## W₂CoAl₃ (R-3m, rhombohedral), +3% biaxial strain in (0001), no Poisson relaxation
LDA (VWN) results
density of states within about 0.2 eV of the Fermi energy: 0.322 states/eV per atom

## PbSe₂ (lead diselenide) (Fm-3m, cubic)
hybrid DFT (HSE06) results
density of states within about 0.2 eV of the Fermi energy: 1.117 states/eV per atom
average electron speed at the Fermi level: 4.550 10⁵ m/s

## Fe4CoAl2 (R-3m), at 6 GPa
v2-sregTM results
density of states within about 0.2 eV of the Fermi energy: 0.741 states/eV per atom
spin polarization near the Fermi level: -6.64 %
highest spin magnetic moment among all atomic sites: 2.100 μ_B

## Mg₂Co₂Ga₃ (C2/m, monoclinic), +2% biaxial strain in (001), no Poisson relaxation
DFT (PBEsol) results
density of states within about 0.2 eV of the Fermi energy: 0.600 states/eV per atom
strain energy: 6.694 meV atom⁻¹
average in-plane normal stress (+ tensile, − compressive): 3.445 GPa

## Mg₆ZnAl (P4/mmm, tetragonal)
DFT (PBEsol) results
density of states within about 0.2 eV of the Fermi energy: 0.397 states/eV per atom

## In3AuAl3Ge2 (P-62m), +2.4% biaxial strain in the (10-10) plane, other dimensions held
rev-vdW-DF2 results
density of states within about 0.2 eV of the Fermi energy: 0.418 states/eV per atom

## MnRuSi₂ (P2₁, monoclinic)
DFT (r2SCAN) results
density of states within about 0.2 eV of the Fermi energy: 0.268 states/eV per atom
spin polarization near the Fermi level: -43.23 %
highest spin magnetic moment among all atomic sites: 2.986 μ_B

## RuPd₄IrSi₃ (Amm2, orthorhombic)
DFT (PBEsol) results
density of states within about 0.2 eV of the Fermi energy: 0.592 states/eV per atom
G_Hill: 61.29 GPa
polycrystalline Young's modulus (Hill): 167.8 GPa
isotropic Poisson ratio (VRH): 0.369
polycrystalline longitudinal elastic wave velocity vl: 5.265 km s⁻¹
transverse acoustic velocity vT in polycrystalline form: 2.397 km s⁻¹

## Ti5Ir (Cmmm)
DFT (PBEsol) results
density of states within about 0.2 eV of the Fermi energy: 1.654 states/eV per atom
G_Hill: 50.97 GPa
polycrystalline Young's modulus (Hill): 137.6 GPa
E − E(C2/m): 3.25 meV atom⁻¹
isotropic Poisson ratio (VRH): 0.350
polycrystalline longitudinal elastic wave velocity vl: 5.352 km s⁻¹

## La2TiN2Te2 (I4/mmm)
DFT (LDA) results
density of states within about 0.2 eV of the Fermi energy: 0.051 states/eV per atom

## WPtNi6 (P4/mmm)
AM05 results
density of states within about 0.2 eV of the Fermi energy: 0.779 states/eV per atom

## CoRu₂Sb (Fm-3m, cubic), +3% isotropic strain within the (111) plane
r2SCAN+rVV10 results
density of states within about 0.2 eV of the Fermi energy: 0.865 states/eV per atom
average electron speed at the Fermi level: 2.648 10⁵ m/s
spin polarization near the Fermi level: -21.74 %
highest spin magnetic moment among all atomic sites: 2.023 μ_B
atomic orbital magnetic moment (most magnetic element): 0.101 μ_B
strain energy: 31.51 meV atom⁻¹

## Sc2CuC2 (C2/m)
LAK results
density of states within about 0.2 eV of the Fermi energy: 0.328 states/eV per atom

## RhCo₄Ni (P3m1, trigonal)
DFT (LDA) results
density of states within about 0.2 eV of the Fermi energy: 1.206 states/eV per atom
spin polarization near the Fermi level: -20.01 %
highest spin magnetic moment among all atomic sites: 1.598 μ_B

## TaPt₂Ni (I-4m2, tetragonal)
HISS+SOC results
density of states within about 0.2 eV of the Fermi energy: 0.240 states/eV per atom
average electron speed at the Fermi level: 7.085 10⁵ m/s
E − E(Pmmn): 71.15 meV atom⁻¹

## CoRhAu (P4/nmm, tetragonal)
LDA (VWN) results
density of states within about 0.2 eV of the Fermi energy: 1.351 states/eV per atom
spin polarization near the Fermi level: -18.86 %
highest spin magnetic moment among all atomic sites: 1.637 μ_B